Crystal; Space group; Functional; Remark; Highest zone-center phonon [cm-1]
trigonal BaSbBiO6; P312, No. 149; HSE06; without LO-TO splitting; 658
orthorhombic V4C3; Cmmm, No. 65; PET-MAD-S 1.6 (machine-learned potential); without LO-TO splitting; 763